thermal ALD of NiSi on Ni/Si-terminated NiSi(111) from NiCp2, then SiHCl3, then H2, doses: 10 Pa for 2 s then 100 Pa for 10 s then 100 Pa for 10 s, with 5 s purges
functional: a mean-field microkinetic model on rev-vdW-DF2 (worse than guessing on published processes)
remark: this model missed its lab check; the model has no sink for the precursor's carbon, so any that stays limits growth; some by-products' volatility is assumed; no growth of NiSi, with solid C favoured; that may be false, as this functional puts deposition too far uphill; not yet steady
net Ni GPC at 200 °C: 0.00 atoms/nm²
net Si GPC at 200 °C: 0.00 atoms/nm²

polar tetragonal (P4mm) PbTiO3(001) slab between the (001) faces of two short-circuited platinum electrodes, 9 cation planes thick, ending in TiO2, fcc Pt strained to fit the film, abrupt single-domain model
functional: r2SCAN+rVV10
remark: the same calculation in HSE06 missed its lab check; the film is so thin that its interfaces distort its middle; a band edge is near the Fermi level in r2SCAN+rVV10, so carriers may spill into the film
electron barrier height for polarization directed away from the interface: 0.74 eV
electron barrier Φe at the interface with positive bound polarization charge: 0.12 eV
p-type Schottky barrier with polarisation pointing away from the interface: 1.26 eV
p-type Schottky barrier with polarisation pointing towards the interface: 1.88 eV

orthorhombic disilicon dinitride oxide (Cmc2_1), Mn(Si), in its lowest form at each charge
functional: DFT-HSE06
remark: the supercell may bias an open shell's anisotropy; not checked against measurements
ΔEf (q = 0) at a hydrostatic volume change ΔV/V0 = -1.5%: 49 meV
ΔEf (q = 0) at a hydrostatic volume change ΔV/V0 = +1.5%: -58 meV
change in defect formation energy at -2% biaxial strain in the (001) plane for charge state 0: 94 meV
change in defect formation energy at +2% biaxial strain in the (001) plane for charge state 0: -270 meV
ΔEf (q = 0) at -1% strain under uniaxial stress along [100]: 49 meV
ΔEf (q = 0) at +1% strain under uniaxial stress along [100]: -66 meV

Mo(N(CH3)2)4 adsorbed on Mo(110)
functional: detailed balance with unit sticking on optB88-vdW//rev-vdW-DF2
remark: the same calculation in rev-vdW-DF2 missed its lab check on binding energies; some starts fell apart, so it may be short-lived
log₁₀ of the desorption rate coefficient in s⁻¹ at 200 °C: -20.1
log₁₀ of the desorption rate coefficient in s⁻¹ at 300 °C: -12.8
log₁₀ of the desorption rate coefficient in s⁻¹ at 400 °C: -7.7

amorphous gallium-zinc oxide (1:5 Ga:Zn), O atom (bonded to 2 Ga and 1 Zn; 2.94 Å from the defect) at an O vacancy (charge +2; the missing O was bonded to 1 Ga and 2 Zn; nearest metals Zn at 2.0 Å, Ga at 2.0 Å, Zn at 2.5 Å, Zn at 3.2 Å and Ga at 3.2 Å)
functional: DFT-r2SCAN
remark: not checked against measurements; a learned potential made the glass; without the cell's charged background, about 0.2 eV higher per unit of positive charge; with the core hole its sign may differ
ΔEB(O 1s, initial state) with respect to the pristine-film O average: 1.13 eV
initial-state ΔBE(O 1s) vs. the same atom without the defect: 0.93 eV

Ir_n cluster (n = 5) on silylated α-cristobalite SiO2(101) (OSiMe3 coverage 2.4 nm⁻², OH coverage 2.4 nm⁻²), lowest form found, unreacted with the surface
functional: DFT-PBEsol
remark: the same calculation in r2SCAN+rVV10 missed its lab check; may include a change of the surface itself; an atom lies within the surface; rests on an intact structure that is metastable against reacting with the surface; a cluster reacted with the surface in this method; the flat form isn't level
cluster binding energy per atom vs. separated adatoms on the surface (positive = bound): 2.34 eV
E_detach (one atom to an isolated adatom): 2.89 eV
E/atom above the bulk metal: 3.43 eV
Eb/n relative to isolated gas-phase atoms (positive = bound): 4.94 eV
energy cost of dividing into two surface-bound clusters with 3 and 2 atoms: 4.87 eV

unsupported (011) nanosheet comprising 8 cationic layers of m-Hf0.5Zr0.5O2 (P21/c), Hf and Zr in alternate planes, in-plane lattice relaxed, with areas as cut, bare
functional: r2SCAN+rVV10
remark: not checked against measurements
surface energy σ (mean of both faces): 1.86 J/m²
relative energy ΔE referenced to monoclinic P21/c bulk: 546.9 meV per cation
size of the vacuum-level shift from one face to the other: 0.01 eV

a-InGaZnO4 obtained at a quenching rate of 270 K ps⁻¹, O atom (bonded to 3 In; 2.48 Å from the defect) at an O vacancy holding two H (charge +2; as one H on metal and a hydroxyl; the missing O was bonded to 2 In and 1 Ga; nearest metals Ga at 1.8 Å, In at 2.4 Å, Zn at 2.9 Å, In at 3.0 Å and In at 3.7 Å)
functional: HSE06 on r2SCAN geometries
remark: such values missed their lab check; a learned potential made the glass
C_Q(¹⁷O): 5.43 MHz

gaseous TaCl3(NH2), name: amidotrichlorotantalum
functional: ωB97M-V//ωB97X-D3(BJ)
Ta 5d contribution to the hole orbital after ionisation without geometry relaxation: 70 %
Cl 3p contribution to the hole orbital after ionisation without geometry relaxation: 19 %
proportion of the orbital vacated on vertical ionisation lying outside the occupied shells of the free atoms: 6 %
rms radius of the hole orbital for vertical ionization: 1.6 Å

SiF* → F* + Si* on Si-terminated tetragonal WSi2(112)
functional: optB88-vdW//rev-vdW-DF2
remark: not checked against measurements; the surface itself rearranges
reaction energy with each species adsorbed separately: -0.65 eV

Ta- and N-doped o-ZrO2 (Pca2₁), Ta on 6.25% of cation sites and N on 3.12% of anion sites, stress-free, one quasi-random Zr30Ta2O62N2 cell, single domain, axis 1 the long one and 3 along the polarization as counted from fluorite
functional: r2SCAN+rVV10
remark: not checked against measurements
33 component of the piezoelectric stress tensor e: -1.63 C/m²
31 component of the piezoelectric stress tensor e: -1.95 C/m²
32 component of the piezoelectric stress tensor e: -2.01 C/m²
15 component of the piezoelectric stress tensor e: -0.33 C/m²
24 component of the piezoelectric stress tensor e: 0.78 C/m²

gaseous CrO2(OH)2, name: dihydroxodioxochromium
functional: ωB97M-V//ωB97X-D3(BJ)
Cr-centred 3d character of the orbital holding the additional electron in the structurally relaxed anion: 65 %
O-centred 2p character of the orbital holding the additional electron in the structurally relaxed anion: 26 %
share of the attached electron's orbital in the relaxed anion not accounted for by the isolated atoms' occupied shells: 5 %
r_rms (added-electron orbital, anion at its optimized geometry): 1.2 Å

intermediate in the aqueous cleavage of the B-O bond of B(OH)F-OSi(OH)3 (a cluster model of borosilicate glass) by OH⁻, 3 further explicit waters, etchant at 1 mol/L, associative path; at this point: adduct
functional: ωB97M-V/SMD//B3LYP-D4
B-O Wiberg bond order (bond to the leaving group): 0.78
q_IAO(central B): 0.94 e
q_IAO(leaving O): -0.93 e

Si vacancy near the SiO2/Si(001) interface (model 3), 4.8 Å into the Si from interface 2, at a site bonded to 4 Si
functional: DFT-r2SCAN
remark: one site in one model; a nearby site is lower; a lower state of another sort isn't counted; not converged with the cell's size; the same calculation in HSE06 missed its lab check
defect effective U parameter centered on charge state +1: 0.23 eV

a free-standing (100) film of 8 cation layers cut from tetragonal (P42/nmc) ZrO2, indexed on a 3.6 × 3.6 × 5.2 Å cell, at -3% biaxial strain, bare
functional: r2SCAN+rVV10
remark: not checked against measurements; the film left that phase as it relaxed, and what it became depends on the search
effective co-ordination number of cation layer 1, counting inwards from each face and averaging the two: 5.5
effective co-ordination number of cation layer 2, counting inwards from each face and averaging the two: 6.5
effective co-ordination number of cation layer 3, counting inwards from each face and averaging the two: 6.6
effective co-ordination number of cation layer 4, counting inwards from each face and averaging the two: 6.6

N dangling bond (backed by three Ga) with added H near the interface of Al2SiO5 on GaN(0001), 1.2 Å into the GaN from interface 2, the N face, (000-1), of GaN against Al2SiO5
functional: HISS
remark: one site in one model; a lower structure may be missing; the same calculation in HSE06 missed its lab check
(+2/+1) charge transition level above the VBM of GaN: 0.36 eV
(+1/0) charge transition level above the VBM of GaN: 1.36 eV

amorphous indium-gallium oxide (1:2 In:Ga), Ga atom (neighbours O at 1.82, 1.87, 1.90 and 1.90 Å; nearest metal Ga at 2.99 Å; 5.39 Å from the defect) at an O vacancy holding one H (charge 0; as H on metal; the missing O was bonded to 1 In and 3 Ga; nearest metals Ga at 2.1 Å, In at 2.1 Å, Ga at 2.3 Å, Ga at 2.4 Å and Ga at 3.3 Å)
functional: LAK on r2SCAN geometries
remark: a learned potential made the glass; this form is never the stable one in HSE06
site-projected s spin magnetisation (PAW sphere): 0.004 electrons
p-projected spin density integrated over the atomic PAW sphere: 0.004 electrons
on-site d spin population (PAW sphere): 0.001 electrons

pristine (100) surface of TiN, reaction RuCp2 → C10H9Ru* + H* (by C-H scission, with the H going to the surface's N; RuCp2 = bis(cyclopentadienyl)ruthenium) at a full inhibitor layer of aniline (bound by aniline → C6H6N* + ½ H2; 4.5 per nm²), less one molecule per cell,, 1.78 nm² cell, gas at 10 Pa
functional: transition-state theory on r2SCAN+rVV10
remark: not checked against measurements; with estimated vibrations
log10 of the prefactor of the reaction from the adsorbed state in s⁻¹ at 250 °C: 12.8
log10[k(250 °C)/s⁻¹] for the adsorbed precursor state reacting: -9.6

BN (F-43m), slip by 1/6[11-2] on (111), in the glide set, under 3% tensile strain along the plane's normal, counting the work against that constant stress
functional: LDA on r2SCAN geometries
remark: not checked against measurements
unstable stacking fault energy γ_usf with relaxation only normal to the slip plane: 3579 mJ/m²
generalised stacking fault energy at complete slip, with relaxation restricted to the normal direction: 91.8 mJ/m²

fluorinated monoclinic HfO2(-111) surface with 18.3 F atoms per nm², one impact of a neutral 25 eV H atom, incident along the normal, on a line that passes 1.14 Å from F 1.0 Å above the top and 1.30 Å from Hf 0.5 Å below the top, slab at 0 K, at the moment of the greatest force on the projectile
functional: DFT-r2SCAN
remark: not checked against measurements; one trajectory, not a mean
E_pot relative to the resting slab plus the isolated projectile: 14.54 eV

a-In–Ga–Zn–O with cation ratio In:Ga:Zn = 5:1:6, O atom (bonded to 2 In, 1 Ga and 1 Zn; 2.68 Å from the defect) at an O vacancy holding one H (charge -1; as H on metal; the missing O was bonded to 4 In; nearest metals In at 1.7 Å, In at 2.2 Å, In at 2.3 Å, In at 2.6 Å and In at 3.7 Å)
functional: HSE06 on r2SCAN geometries
remark: such values missed their lab check; a learned potential made the glass; it may ionize in a larger cell; metals trap two of the electrons, and in HSE06 such forms are almost never as stable as charge +1
C_Q(¹⁷O): 2.36 MHz

gaseous SiH(OSiMe3), name: hydrido(trimethylsiloxo)silicon
functional: ωB97M-V//ωB97X-D3(BJ)
remark: not checked against measurements
adiabatic IE: 7.97 eV

shorted capacitor of (0001)-oriented wurtzite-type AlN with (001)-oriented, VO2-terminated SrVO3 electrodes, 8 cation planes thick, cubic perovskite SrVO3 strained to fit the film, abrupt single-domain model, planes counted from the interface that the polarization points away from
functional: r2SCAN+rVV10
remark: not checked against measurements; an electrode reconstructed
g(EF) for cation layer 1: 0.0033 per eV per cation
g(EF) for cation layer 2: 0.00011 per eV per cation
g(EF) for cation layer 3: 1.1e-05 per eV per cation
g(EF) for cation layer 4: 2.1e-06 per eV per cation
g(EF) for cation layer 5: 5.7e-06 per eV per cation
g(EF) for cation layer 6: 9e-05 per eV per cation

layered hexagonal Al0.75Sc0.25N alloyed with Lu (8.33% of the cation sublattice), flat layers imposed, stress-free, one quasi-random Al32Sc12Lu4N48 cell
functional: DFT-PBEsol
remark: the same calculation in HSE06 missed its lab check
computed E_gap (counting any defect levels): 1.55 eV

rutile-phase TiO2, (001) film strained 25% of the way to the lattice of RhO2, space group P42/mnm, the ideal rutile cell's axes a ≤ b
functional: DFT-PBEsol
remark: the same calculation in r2SCAN+rVV10 missed its lab check; r2SCAN+rVV10 missed a lab check of how strain shifts anatase's soft mode; undoped rutile TiO2 comes out much too soft
soft-mode frequency (E ∥ a): 103 cm⁻¹
b-axis soft-mode frequency: 103 cm⁻¹
soft-mode frequency (E ∥ c): 77 cm⁻¹
relative weight of the soft mode in the phonon part of the permittivity (E ∥ a): 0.99
fraction of the b-axis ionic permittivity due to the soft mode: 0.99
soft-mode share of the c-axis lattice permittivity: 1

thermal ALD of Al3Ti on Al-terminated Al3Ti(110) from Ti(N(CH3)2)3Cp, then Al(CH3CH(CH2)CH3)3, doses: 10 Pa for 2 s then 100 Pa for 10 s, with 5 s purges
functional: a mean-field microkinetic model on r2SCAN+rVV10//rev-vdW-DF2 (worse than guessing on published processes)
remark: this model missed its lab check; the model has no sink for the precursor's carbon, so any that stays limits growth; the cycles deposit an excess of the co-reactant's metal, with solid AlN favoured; the co-reactant alone keeps depositing its own metal
net Al GPC at 200 °C: 12 atoms/nm²
net Ti GPC at 200 °C: 0.00 atoms/nm²
net Al GPC at 300 °C: 400 atoms/nm²
net Ti GPC at 300 °C: 0.00 atoms/nm²
net Al GPC at 400 °C: 7800 atoms/nm²
net Ti GPC at 400 °C: 0.020 atoms/nm²

monoclinic gallium(III) oxide, Au(Ga), charge 0, on the Ga site with 6 O at 1.94 to 2.07 Å, atom: Au with 6 O at 2.00 to 2.49 Å, part of the defect
functional: r2SCAN ΔSCF
remark: such values missed their lab check, which had only other elements; the frozen core may make Au's shifts too large
Au 4f initial-state CLS vs. Au_Ga (q = -2): 3.22 eV

the aqueous cleavage of the Si-H bond of Si(OSiH3)3-H (a cluster model of silicon's native oxide) by water, 3 further explicit waters, in pure water, associative path
functional: ωB97M-V/SMD//B3LYP-D4
remark: this method missed its lab check; the change with temperature is unreliable
ΔG‡ at 80 °C (maximum rise in G from the reactants or any prior minimum): 122.8 kJ mol⁻¹
log10 k (Eyring, per bond, k in s⁻¹, 80 °C, pure water): -5.3
ΔG‡ at 160 °C (maximum rise in G from the reactants or any prior minimum): 137.9 kJ mol⁻¹
log10 k (Eyring, per bond, k in s⁻¹, 160 °C, pure water): -3.7

Ni interstitial in hydrogenated amorphous silicon carbonitride (a-SiCN:H, 39 at.% H), charge +2, Fermi level at mid-gap, mean over cells' lowest sites
functional: HSE06 on r2SCAN geometries
remark: not checked against measurements; the glass is a bond-switching model; the glass settled further in some cells
solution energy referenced to the isolated Ni atom: -0.17 eV

amorphous gallium-zinc oxide (1:1 Ga:Zn), Ga atom (bonded to 5 O; 2.99 Å from the defect) at interstitial H (charge -1; as H on metal; nearest metals Zn at 1.6 Å, Ga at 2.2 Å, Ga at 2.4 Å, Ga at 2.9 Å and Ga at 3.0 Å)
functional: HSE06 on r2SCAN geometries
remark: such values missed their lab check; a learned potential made the glass; usually not the lowest form at this charge; the sign means little, as η is near 1
C_Q(⁷¹Ga): -18.7 MHz

amorphous indium-zinc oxide (1:3 In:Zn), Zn atom (neighbours O at 1.92, 1.93 and 2.03 Å; H at 1.61 Å; nearest metal Zn at 2.64 Å; 1.61 Å from the defect) at an O vacancy holding two H (charge +1; as two H on metals; the missing O was bonded to 2 In and 2 Zn; nearest metals Zn at 1.8 Å, Zn at 2.4 Å, In at 2.5 Å, In at 2.6 Å and Zn at 2.7 Å)
functional: LAK on r2SCAN geometries
remark: a learned potential made the glass; the structure isn't a minimum in HSE06; this form is never the stable one in HSE06
site-projected s spin magnetisation (PAW sphere): 0.006 electrons
p-projected spin density integrated over the atomic PAW sphere: 0.012 electrons
on-site d spin population (PAW sphere): 0.011 electrons

a-Al2O3 (7.2 OH/nm²), N atom (in C12H33HfN4; bonded to 2 C and Hf; one of 3 alike) of reacted Hf(NEtMe)4 (turned into C12H33HfN4 (with H from the slab, on O)), coverage 0.45 per nm²
functional: PBEsol ΔSCF on r2SCAN+rVV10 geometries
remark: not checked against measurements; one small patch, and a learned potential made the glass; the surface is metastable, as it has a lower form; other products may be lower
EB(N 1s) − EB(N 1s of N bonded to 2 C and one Hf in gaseous TEMAH): 0.11 eV